Simulation summary

[r2SCAN on HSE06 geometries] ferroelectric orthorhombic HfO2, Ti dopant on a Hf site next to an O self-interstitial, charge -1, spin 1/2, about C1 symmetry (remark: this charge is never the stable one; the electron may be partly the host's own): combined contribution of all hafnium atoms to the net spin magnetisation = -0.01 electrons, combined contribution of all oxygen atoms to the net spin magnetisation = 1.02 electrons, combined contribution of all titanium atoms to the net spin magnetisation = -0.01 electrons
[rev-vdW-DF2] reaction Rh(cod)(Cp)* → Rh(cyclo[CCHCHCHCH])(cod)* + H* on Rh(211) precovered with 1.1 (Cp) per nm², 1.78 nm² cell, cod: 1,5-cyclooctadiene (remark: this method missed its lab check on clean surfaces' barriers; an adsorbate's ring lies on the surface, and has nearly left its metal): activation barrier relative to the adsorbed reactant = 0.53 eV
[HSE06 ΔSCF on r2SCAN+rVV10 geometries] clean AlN(10-10), surface N atom (bonded to 3 Al, and to Si of the adsorbate; 0.2 Å above the adsorbate-free surface's top heavy atom) beside the adsorbed product of the step Si2Cl6 → SiCl3* + SiCl3* (SiCl3 = trichlorosilyl), coverage 1.08 per nm² (remark: its lab check passed, but had no case like this; the product may have lower forms): N 1s core-level binding energy (CLBE, from the surface's pre-adsorption vacuum level, aligned to one measured peak) = 402.70 eV, nitrogen 1s core-electron binding energy shift (ΔCEBE) from the same level in the substrate = 1.58 eV
[r2SCAN with a full core hole] amorphous Ga2O3, O atom (neighbours Ga at 1.89 Å (which has 4 O), Ga at 1.91 Å (4 O), Ga at 2.01 Å (5 O); 1.68 Å from the defect) at an O vacancy (charge +2; the missing O was bonded to 3 Ga; nearest metals Ga at 1.6 Å, Ga at 2.0 Å, Ga at 2.1 Å, Ga at 3.6 Å and Ga at 3.6 Å) (remark: such values missed their lab check; a learned potential made the glass; includes a lasting rearrangement of the glass): chemical shift of the O K absorption edge onset vs. the same atom with the defect absent = 0.43 eV, O K-edge absorption centroid shift relative to the same atom without the defect = -0.41 eV
[LDA] polar orthorhombic (Pca21) HfO2 with Y on 6.25% of the cation sites and compensating vacancies on 1.56% of the O sites, clamped to the polar phase's (111) plane at 0% biaxial strain, in its own lowest orientation, one quasi-random Hf30Y2O63 cell (remark: not checked against measurements): theoretical band-gap energy (counting any defect levels) = 3.38 eV
[r²SCAN] CuAl2 in I4/mcm, Ru_Cu-C_i pair, θ phase structure, 96-site supercell, 3.92 Å apart, sharing 1 host neighbour, C beside 4 Al: relaxation volume difference ΔΩ_rel (pair minus sum of isolated defects) = 0.0 Å3, maximum host-atom displacement = 0.20 angstrom, q_Bader(Ru) = -3.96 e, minimum Ru-Al distance = 2.48 angstrom, offset Δr(Ru) from the lattice site = 0.03 angstrom, q_Bader(C) = -2.62 e
[PBEsol ΔSCF on r2SCAN+rVV10 geometries] H-covered Ru(0001) (θ = 1 ML, fcc sites), C atom (in a molecule with no bond to the surface; bonded to N and 2 C; C-N 1.36 Å, C-C 1.40 to 1.41 Å) of intact adsorbed benzotriazole, coverage 0.99 per nm² (remark: its lab check passed, but had no case like this; a charge-transfer final state, so the main line may lie higher): C 1s core-level binding energy relative to EF (calibrated against one experimental peak) = 285.62 eV
[PW6B95-D3(BJ)//ωB97X-D3(BJ)] intermediate in the gas-phase formation of InClF2 and SnCl3F from InF3 and SnCl4 via ligand exchange, singlet, with both the old and the new bonds (remark: not checked against measurements): ΔH(298 K) relative to separated reactants = -88.1 kJ/mol